Calculated properties

## monoclinic W₂Nb₄Ta₃ (C2/m)
DFT (r2SCAN) results
nearest neighbours (W–W): 2.77 Å
nearest neighbours (Nb–W): 2.79 Å
nearest neighbours (Ta–W): 2.79 Å
nearest neighbours (Nb–Nb): 2.80 Å
nearest neighbours (Ta–Nb): 2.82 Å

## rhombohedral GaIn₂Au (R3m)
DFT (r2SCAN) results
nearest neighbours (Au–Ga): 2.71 Å
nearest neighbours (Au–In): 2.79 Å

## tetragonal GaRbTe₂ (I4/mcm)
r²SCAN+rVV10 results
nearest neighbours (Ga–Te): 2.65 Å
nearest neighbours (Rb–Rb): 3.51 Å

## triclinic C₁₇H₁₆BrNO₃S (P1̄)
r²SCAN+rVV10 results
nearest neighbours (C–H): 1.08 Å
nearest neighbours (C–C): 1.38 Å
nearest neighbours (C–N): 1.40 Å
nearest neighbours (C–O): 1.41 Å
nearest neighbours (O–S): 1.44 Å
nearest neighbours (C–Br): 1.90 Å

## tetragonal Zn₄RuLa₂ (P4/nmm)
DFT (r2SCAN) results
nearest neighbours (Zn–Zn): 2.47 Å
nearest neighbours (La–Ru): 2.73 Å
nearest neighbours (La–Zn): 3.13 Å

## tetragonal Sn₂MnCl₆ (P4₂/mnm)
r²SCAN+U+rVV10 results
nearest neighbours (Mn–Cl): 2.54 Å
nearest neighbours (Sn–Cl): 2.81 Å

## tetragonal Ca₅Ba (P4/mmm)
DFT (r2SCAN) results
nearest neighbours (Ca–Ca): 3.91 Å
nearest neighbours (Ba–Ba): 4.02 Å

## Rh2AgZn3 (P4/mmm)
DFT (r2SCAN) results
nearest neighbours (Rh–Zn): 2.54 Å
nearest neighbours (Ag–Zn): 2.74 Å

## Pu (P21/m)
DFT (r2SCAN) results
nearest neighbours (Pu–Pu): 3.17 Å

## orthorhombic Al₄La₃ (Cmcm)
DFT (r2SCAN) results
nearest neighbours (Al–Al): 2.65 Å
nearest neighbours (La–Al): 3.24 Å

## monoclinic C₁₂H₁₆N₃O₂ (C2/c)
r²SCAN+rVV10 results
nearest neighbours (C–H): 1.08 Å
nearest neighbours (O–N): 1.27 Å
nearest neighbours (C–N): 1.34 Å
nearest neighbours (C–C): 1.39 Å

## CrMn6Ga3 (P21/m)
DFT (r2SCAN) results
nearest neighbours (Cr–Mn): 2.62 Å
nearest neighbours (Mn–Ga): 2.66 Å
nearest neighbours (Mn–Mn): 2.69 Å

## monoclinic IrYF₇ (P2₁/c)
DFT (r2SCAN) results
nearest neighbours (Ir–F): 1.92 Å
nearest neighbours (Y–F): 2.16 Å

## rhombohedral RuCsCl₆ (R3̄m)
r²SCAN+rVV10 results
nearest neighbours (Ru–Cl): 2.30 Å
nearest neighbours (Cs–Cl): 3.53 Å

## monoclinic Ir₂Zr₂Ge (C2/c)
DFT (r2SCAN) results
nearest neighbours (Ir–Ge): 2.53 Å
nearest neighbours (Zr–Ir): 2.73 Å

## triclinic C₁₄H₂₁NO₄ (P1̄)
r²SCAN+rVV10 results
nearest neighbours (C–H): 1.08 Å
nearest neighbours (O–N): 1.28 Å
nearest neighbours (C–O): 1.35 Å
nearest neighbours (C–C): 1.39 Å

## monoclinic IrCrI₆ (C2)
r²SCAN+U+rVV10 results
nearest neighbours (Ir–I): 2.68 Å
nearest neighbours (Cr–I): 2.73 Å

## hexagonal SnNi₅Nd (P6₃/mmc)
DFT (r2SCAN) results
nearest neighbours (Ni–Ni): 2.44 Å
nearest neighbours (Ni–Sn): 2.58 Å
nearest neighbours (Nd–Ni): 2.82 Å

## Na6AtBr5 (C2/m)
r²SCAN+rVV10 results
nearest neighbours (Na–Br): 2.87 Å
nearest neighbours (Na–At): 3.15 Å

## orthorhombic BaBiSe₂O₆Cl (Cmc2₁)
DFT (r2SCAN) results
nearest neighbours (Se–O): 1.68 Å
nearest neighbours (Bi–O): 2.27 Å
nearest neighbours (Ba–O): 2.78 Å
nearest neighbours (Bi–Cl): 3.15 Å

## tetragonal sodium yttrium fluoride (P4/mmm)
DFT (r2SCAN) results
nearest neighbours (Y–F): 2.28 Å
nearest neighbours (Na–F): 2.39 Å

## RbCuH2 (Fddd)
DFT (r2SCAN) results
nearest neighbours (Cu–H): 1.70 Å
nearest neighbours (Rb–H): 3.10 Å

## monoclinic Pt₆PdNi₂ (C2/m)
DFT (r2SCAN) results
nearest neighbours (Ni–Pt): 2.58 Å
nearest neighbours (Pd–Pt): 2.70 Å

## tetragonal HgPa₃ (P4/mmm)
DFT (r2SCAN) results
nearest neighbours (Pa–Hg): 3.18 Å
nearest neighbours (Pa–Pa): 3.18 Å